Calculated properties

Hf2NbZr3Zn6 (Cmm2) / GGA-PBEsol / E_f: -0.15 eV atom⁻¹
In4PAs2Sb (Cmmm) / r²SCAN / E_f: -0.10 eV atom⁻¹
Mg4SnGeSi2N8 (P1) / GGA-PBEsol / E_f: -0.90 eV atom⁻¹
Cr5NbC6 (Pmmm) / GGA-PBEsol / E_f: 0.01 eV atom⁻¹
BaCa2NSb (P4/mmm) / PET-OMat-S+D3(BJ) (machine-learned potential) / E_f: -1.00 eV atom⁻¹
WPI (P63mc) / DFT-LDA (remark: doubtful: it includes the strain energy of another functional's geometry) / E_f: -0.06 eV atom⁻¹
Hf2ZrSe4Te2 (C2/m), sheet, 1 layer / vdW-DF-cx (remark: doubtful: it includes the strain energy of another functional's geometry) / E_f: -1.12 eV atom⁻¹
YbMg2SbBi (P3m1) / GGA-PBE (remark: doubtful) / E_f: -0.64 eV atom⁻¹